Calculated properties

DFT-PBE gives the (112̄0) face of wurtzite CdS (P6₃mc, No. 186) (d_slab = 8.2 Å) (remark: doubtful: it includes the strain energy of another functional's geometry) a surface energy γ of 0.32 J/m².

PET-MAD-S 1.6 (machine-learned potential) predicts that the (112̄0) face of Al₂AsBi (R3m, No. 160) (d_slab = 4.2 Å) has a surface energy γ of 0.44 J/m².

DFT-PBE predicts that the (010) face of InAl₅P₆ (Cm, No. 8) (d_slab = 5.9 Å) (remark: doubtful: it includes the strain energy of another functional's geometry) has a surface energy γ of 0.92 J/m².

PET-OMat-S (machine-learned potential) predicts that the (001) face of monoclinic TaLaO₄ (d_slab = 11.4 Å) has a surface energy γ of 0.80 J/m².

AM05 predicts that the (100) face of Mo₂WTa₂ (C2/m, No. 12) (d_slab = 6.5 Å) (remark: doubtful: it includes the strain energy of another functional's geometry) has a surface energy γ of 3.57 J/m².

r2SCAN+rVV10 gives the (010) face of Cu₂GeSe₃ (Cc, No. 9) (d_slab = 6.0 Å) (remark: doubtful: it includes the strain energy of another functional's geometry) a surface energy γ of 0.50 J/m².

DFT-PBEsol predicts that the (100) face of tetragonal YOF (d_slab = 5.7 Å) has a surface energy γ of 1.18 J/m².

PET-OMat-S (machine-learned potential) predicts that the (100) face of RuMoGe₂ (P2₁, No. 4) (d_slab = 14.7 Å) has a surface energy γ of 1.85 J/m².

DFT-PBEsol predicts that the (112̄0) face of Zn₂SrSb₂ (P3̄m1, No. 164) (d_slab = 4.5 Å) has a surface energy γ of 0.47 J/m².

DFT-PBE gives the (0001) face of ZnPd₃ (P6₃/mmc, No. 194) (d_slab = 4.5 Å) a surface energy γ of 1.21 J/m².

DFT-PBE gives the (110) face of ordered W₀.₂₅Mo₀.₇₅ (Cmme, No. 67) (d_slab = 7.8 Å) a surface energy γ of 3.13 J/m².

DFT-PBE gives the (001) face of ordered Hf₀.₅Ti₀.₅N (Pmmn, No. 59) (d_slab = 15.8 Å) a surface energy γ of 2.30 J/m².

DFT-PBEsol gives the (001) face of AgCa (Cmcm, No. 63) (d_slab = 13.7 Å) a surface energy γ of 0.77 J/m².

DFT-PBE gives the (110) face of Al₂CuNi (P4/mmm, No. 123) (d_slab = 4.1 Å) a surface energy γ of 1.30 J/m².

PET-OMat-S (machine-learned potential) predicts that the (010) face of Cu₂NiPt (Cm, No. 8) (d_slab = 6.6 Å) has a surface energy γ of 1.87 J/m².

MACE-MPA-0 (machine-learned potential) gives the (101̄0) face of TaN (P6̄2m, No. 189) (d_slab = 6.0 Å) a surface energy γ of 2.62 J/m².

revPBE gives the (100) face of In₃P₂As (Imm2, No. 44) (d_slab = 6.3 Å) (remark: doubtful: it includes the strain energy of another functional's geometry) a surface energy γ of 0.48 J/m².

MACE-MPA-0 (machine-learned potential) gives the (112̄0) face of AgLiH₃ (R3c, No. 161) (d_slab = 7.5 Å) a surface energy γ of 0.27 J/m².

optB88-vdW predicts that the (100) surface of In2SbAs (P-4m2) (15.9 Å film) (remark: doubtful: it includes the strain energy of another functional's geometry) has a surface energy γ of 0.52 J/m².

PBE+D3(BJ) gives the (001) face of stishovite (SiO₂) (P4₂/mnm, No. 136) (d_slab = 12.1 Å) (remark: doubtful: it includes the strain energy of another functional's geometry) a surface energy γ of 3.05 J/m². Measurements on SiO2 (amorphous, fused silica) find a mean surface energy of 0.3 J/m² (approximate, solid-vapour).

DFT-PBE predicts that the (11-20) surface of SnSiC2 (P3m1) (5.0 Å film) has a surface energy γ of 1.72 J/m².

DFT-PBE gives the (100) face of ZnNiLaSi (Cmmm, No. 65) (d_slab = 10.4 Å) a surface energy γ of 1.08 J/m².

DFT-PBE predicts that the (001) face of C11b WSi₂ (d_slab = 15.6 Å) (remark: doubtful: it includes the strain energy of another functional's geometry) has a surface energy γ of 2.53 J/m².

DFT-PBEsol predicts that the (010) face of ordered Sc₀.₈In₀.₂N (Immm, No. 71) (d_slab = 9.0 Å) has a surface energy γ of 1.21 J/m².